Computed values

Calculations on Ba2SnS4 in Ama2 with PET-MAD-S 1.6 (machine-learned potential) yield a lowest ω_opt(Γ) (< 0 if imaginary) of 40.93 cm-1.